Computed values

anatase-type TiO2 with Ti-site co-doping by 1 Al and 1 Sb per 16 formula units, lowest arrangement found, stress-free, space group Pmm2, the ideal anatase cell's axes a ≤ b, single domain at 0 K and fixed strain / DFT (LDA) (remark: the same calculation in r2SCAN+rVV10 missed its lab check) / mean static relative permittivity 35.9 / zero-frequency relative permittivity along a 41.5 / static ε_r along b 43.6 / c-axis static dielectric constant 22.6
gaseous NbF5(PH3), name: pentafluoro(phosphine)niobium / ωB97X-D3(BJ) / shortest centre–ligand Nb–F bond distance 1.841 angstrom / longest Nb–F distance from the central atom to a ligand 1.872 angstrom / d(Nb–P) 2.754 angstrom / smallest F–Nb–F valence angle 88 degrees / largest fluorine–niobium–fluorine bond angle 160 degrees / minimum bond angle θ(F–Nb–P) 79 degrees
gas-phase reaction Mg(nacnac)2 → Mg(nacnac) + nacnac, nacnac: N,N'-dimethyl-2,4-pentanediiminato / a collision-limit estimate on PBE0-D3(BJ) (remark: not checked against measurements) / log₁₀ of the upper-bound high-pressure-limit rate coefficient in s⁻¹ at 200 °C -28.1 / log₁₀ of the upper-bound high-pressure-limit rate coefficient in s⁻¹ at 300 °C -19.5 / log₁₀ of the upper-bound high-pressure-limit rate coefficient in s⁻¹ at 400 °C -13.4
Na adatom on freestanding monolayer 1T-SnS2 / DFT-HSE06 / stable defect charge q (E_F = midgap) 1 e / maximum stable defect charge q_max 1 e / q_min (stable charge states) 0.00 e
unmodified ruthenium (0001), ordered monolayer of the phosphonic acid C10H6F17O3P (R-PO(OH)2 → RPO3* + H2, R = 1H,1H,2H,2H-perfluorodecyl), molecular coverage 3.17 nm⁻², 2 per periodic cell / rev-vdW-DF2 (remark: this kind of calculation missed its lab check; such tilts were far too large) / tail tilt ⟨θ⟩ from the surface normal 36 degrees
gaseous Mg(OEt)2, name: diethoxomagnesium / binary-encounter-Bethe (BEB) theory on Hartree-Fock orbitals with an ωB97M-V threshold (remark: not checked against measurements) / electron-impact TICS at 70 eV 16.8 Å² / electron-impact TICS at 100 eV 16.5 Å² / electron-impact TICS at 200 eV 13.3 Å² / electron-impact TICS at 500 eV 7.89 Å² / electron-impact TICS at 1000 eV 4.80 Å²
gaseous MoCl2I⁺, triplet, cation of: dichloroiodomolybdenum / ωB97M-V//ωB97X-D3(BJ) (remark: the singlet is spin-contaminated, so the true gap is probably about twice this) / triplet-to-singlet electronic energy change 0.25 eV
isolated neutral He–La atom pair, lowest-energy state found, with respect to the isolated atoms / scalar-relativistic MP2 (remark: not checked against measurements) / two-body interaction energy at 0.8 Å separation 66.71 eV / two-body interaction energy at 0.9 Å separation 43.98 eV / two-body interaction energy at 1 Å separation 29.94 eV / two-body interaction energy at 1.1 Å separation 20.87 eV / two-body interaction energy at 1.2 Å separation 14.71 eV / two-body interaction energy at 1.3 Å separation 10.38 eV
amorphous SiO2 with 4.1 OH per nm², reaction MeSO3H → O3SMe* + H* (by O-H scission, opening one of the surface's Si-O bonds; MeSO3H = methanesulfonic acid), 1.45 nm² cell, gas at 10 Pa / transition-state theory on optB88-vdW//r²SCAN+rVV10 (remark: r2SCAN+rVV10 missed its lab check on sticking probabilities; a lower path may exist; one patch of a glass that a learned potential made; the product can fall back, so it assumes a further step that takes 1 s; the slab has a lower form; with estimated vibrations) / log10(r_net / s⁻¹) per site at 150 °C, competing reactions neglected -4.5 / log10(r_net / s⁻¹) per site at 250 °C, competing reactions neglected -4.3 / log10(r_net / s⁻¹) per site at 350 °C, competing reactions neglected -6.2 / log10(r_net / s⁻¹) per site at 450 °C, competing reactions neglected -7.6
wurtzite AlN doped with 25% In on the cation sites, stress-free, Al36In12N48 SQS supercell, one configuration / DFT (LDA) (remark: the same calculation in r2SCAN+rVV10 missed its lab check) / high-frequency dielectric constant perpendicular to the c axis 5.10 / high-frequency dielectric constant parallel to the c axis 5.34
twin boundary in MoP (WC-type, twin plane (31-44)) / r²SCAN + Landauer transport (remark: this method missed its lab check on pure metals' clean boundaries) / specific resistance (resistance × area) 1.81 fΩ m² / R̄ 55.6 % / Landauer conductance per unit area 0.3069 ×10¹⁵ S/m²
OH⁻-induced rupture of the Si–Si bond in the model SiGe cluster Si(GeH3)(SiH3)(OH)-SiH3 in water, with 3 extra explicit water molecules and 1 M etchant, via an associative route / LC-ωPBE-D3(BJ)/SMD//B3LYP-D4 (remark: this method missed its lab check) / Δ‡G at 25 °C (greatest increase from the reactants or any preceding local minimum) 62.4 kJ mol⁻¹ / log10 of the per-bond transition state theory rate in s⁻¹ at 25 °C in 1 M etchant 1.9
amorphous InGaZnO4 (cooled at 270 K/ps), O atom (bonded to 1 In, 1 Ga and 1 Zn; 2.74 Å from the defect) at an O vacancy holding one H (charge -1; as H on metal; the missing O was bonded to 2 In and 1 Ga; nearest metals In at 1.8 Å, Ga at 2.1 Å, In at 2.4 Å, In at 3.5 Å and Ga at 3.5 Å) / DFT-r2SCAN (remark: such values missed their lab check; a learned potential made the glass; it may ionize in a larger cell; metals trap two of the electrons, and in HSE06 such forms are almost never as stable as charge +1) / ¹⁷O QCC (C_Q) 5.46 MHz / quadrupolar asymmetry 0.40
VCl2 (vanadous chloride) (space group C2/m) / optB88-vdW//rev-vdW-DF2 (remark: open d shells are described poorly without a U; only collinear orders in a small cell were searched) / total magnetization per formula unit 0.00 μ_B / largest atomic magnetic moment 2.51 μ_B
gaseous SiMe3(CF3), name: trimethyl(trifluoromethyl)silane / binary-encounter-Bethe (BEB) theory on Hartree-Fock orbitals with an ωB97M-V threshold (remark: not checked against measurements) / electron-impact TICS at 100 eV 15.2 Å² / electron-impact TICS at 200 eV 12.7 Å² / electron-impact TICS at 500 eV 7.80 Å² / electron-impact TICS at 1000 eV 4.82 Å²
MoGe2 (molybdenum digermanide) (space group Pnma), r²SCAN meta-GGA geometry, axes labelled c, a, b from longest to shortest / r²SCAN + Boltzmann transport with a constant mean free path (remark: this method missed its lab check; the bands' parts of the mean Hall coefficient nearly cancel, so unequal scattering could change even its sign) / single-band carrier concentration at 295 K from the absolute value of the mean R_H 0.738 ×10²² cm⁻³ / Hall mobility μ_H at 295 K per nanometer of mean free path 0.864 cm²/(V s)